Crystal; Space group; System; Theory; Remark; Result
splitting of BF(g) into atomic boron and atomic fluorine; -; -; ωB97M-V//ωB97X-D3(BJ); not checked against measurements; bond dissociation energy D_0 7.88 eV
an antiparallel bilayer of HfSe2 sliding from AbC AcB to AbC BaC stacking; -; at +4% biaxial strain, sites lettered from the bottom, anions in capitals; rev-vdW-DF2; "the same calculation in r2SCAN+rVV10 missed its lab check; sensitive to the choice of valence shells"; shear domain-wall width w from the Frenkel-Kontorova (FK) model 4.29 nm
Si dangling bond (backed by two N and one O) near the interface of SiO2 on Si3N4; -; 0.7 Å into the amorphous Si3N4 from interface 2, total charge 0, reaction: Si-H → bare Si + H on a nearby anion; r²SCAN; "one path at one site in one model; not checked against measurements"; energy of reaction (final minus initial state) 0.67 eV
ZnGaInO4; P2/m, monoclinic; technetium dopant on a gallium site, Ga and Zn ordered in rows, charge +2, spin 1, about Cs symmetry, nucleus: In with 6 O at 2.15 to 2.31 Å, 3.67 Å from the atom with the most spin; HSE06; the isotropic part lacks core polarization; "A(¹¹⁵In) principal value (smallest in magnitude) 9.68 MHz; principal ¹¹⁵In hyperfine coupling constant of intermediate magnitude 9.99 MHz; A(¹¹⁵In) principal value (largest in magnitude) 15.4 MHz"
TiF5(H2O)⁻ (aq); -; octahedral, S = 0; B3LYP-D4/C-PCM with 12 explicit outer waters; -; "average titanium–fluorine bond length 1.860 Å; average Ti–OH₂ bond length 2.112 Å; number of hydrogen bonds donated to outer-sphere water molecules 2; number of HOH···solute hydrogen bonds from the outer waters 6"
gaseous BCl2(OPh); -; name: dichloro(phenoxy)borane; ωB97X-D3(BJ); -; "boron–chlorine distance (centre to ligand) 1.752 Å; B–O interatomic distance 1.344 Å; Cl–B–Cl interatomic angle 120 deg; smallest ∠(Cl–B–O) 118 deg; widest angle at boron between B–Cl and B–O bonds 122 deg"
gas-phase silylation reaction SiHCl3 + SiH4 → SiH3SiCl3 + H2; -; -; CCSD(T)//ωB97X-D3(BJ); not checked against measurements; activation enthalpy ΔH‡ at 298 K for the singlet pathway from isolated reactants 300.6 kJ mol⁻¹
interstitial O near the interface of amorphous SiO2 on amorphous InGaZnO4; -; 1.7 Å into the amorphous InGaZnO4 from interface 2, bonded to 1 O at charge +2, bonded to 1 Ga + 1 In + 1 Zn at charge -2; TASK; "one site in one model; not converged with the cell's size; the same calculation in HSE06 missed its lab check"; thermodynamic charge-state transition energy (0/-2) measured from the valence band top of amorphous InGaZnO4 1.03 eV
a-InGaO (In:Ga = 2:1); -; O atom (bonded to 3 In and 1 Ga at 1.84 to 2.37 Å), defect-free, melt-quenched sample 1; HSE06 on r2SCAN geometries; "such values missed their lab check; a learned potential made the glass"; ¹⁷O quadrupolar coupling constant C_Q -3.56 MHz
substitutional Ru at a top-layer Si site of the Si-terminated CoSi2(111) surface; -; ruthenium relaxes away from the ideal site; r2SCAN+rVV10 on rescaled rev-vdW-DF2 geometries; "the same calculation in rev-vdW-DF2 missed its lab check on pure metals; the thin clean slab is slightly more stable with its upper planes slid"; "ΔE_sub (Ru from Ru(s), Si to Si(s)) 0.34 eV; E_seg (vs. equivalent site 6.1 Å deep, negative when this site is preferred) -0.09 eV"
Si3Ge (P-4m2) doped with antimony to 7.5×10²⁰ cm⁻³ (6.25% of the germanium sites); -; neutral dopants arranged periodically in an ordered alloy, fixed undoped r2SCAN cell, without spin-orbit interaction; TASK on r2SCAN geometries; not checked against measurements; "Fermi level relative to the conduction band minimum in the rigid-band model of the undoped host with the same number of electrons 0.456 eV; rigid-band density of states at the Fermi level of the undoped host at the same electron concentration 4e+21 per eV per cm³"
gas-phase formation of InF2I and AlFI2 from InF3 and AlI3 via ligand exchange; -; -; r2SCAN-D4//ωB97X-D3(BJ); not checked against measurements; enthalpy of reaction at 298 K -129.6 kJ mol⁻¹
hydroxylated wurtzite ZnO(0001) with 5.6 bridging OH per nm², in which 5.5 OH per nm² have been swapped for Br; -; 1.08 nm² supercell; HSE06//r2SCAN+rVV10; the polar slab has an unscreened field; "highest occupied state of the slab relative to the vacuum level -8.00 eV; conduction band edge position of the slab vs. vacuum -5.13 eV"
bare Mo(110); -; "O atom (in C8H10O2Ru; bonded to C, and to 2 Mo of the surface) of reacted tricarbonyl(2,3-dimethylbutadiene)ruthenium (split into C8H10O2Ru (on Mo) and CO (on Mo)), coverage 0.89 per nm²"; RPBE ΔSCF on r2SCAN+rVV10 geometries; "not checked against measurements; other products may be lower"; O 1s CLS after adding the surface's pre-adsorption work function (ref. O bonded to C in Ru(dmbd)(CO)3 gas) -3.30 eV
a-InZnO (In:Zn = 1:3); -; "O atom (neighbours Zn at 1.92 Å (which has 3 O), Zn at 1.93 Å (4 O), Zn at 2.01 Å (4 O), In at 2.13 Å (6 O); 2.42 Å from the defect) with the most spin in its sphere at interstitial H (charge 0; as H on metal; nearest metals Zn at 1.6 Å, Zn at 1.7 Å, Zn at 2.8 Å, In at 2.9 Å and Zn at 3.4 Å)"; HSE06 on r2SCAN geometries; "a learned potential made the glass; the structure isn't a minimum in HSE06; this form is never the stable one in HSE06"; "s-orbital spin population in the atom's PAW sphere 0.005 electrons; α minus β p-electron population in the atom's PAW sphere 0.178 electrons"
B out-diffusion at the Pt(111) surface; -; 2.1 × 10¹⁴ B atoms/cm², migration from the most favorable site 2.15–4.3 Å deep to the most favorable one no deeper than 2.15 Å; BEEF-vdW + harmonic transition-state theory on rescaled rev-vdW-DF2 geometries and vibrations; not checked against measurements; "log₁₀(k/s⁻¹) at 200 °C -0.9; log₁₀(k/s⁻¹) at 300 °C 1.5; log₁₀(k/s⁻¹) at 400 °C 3.2"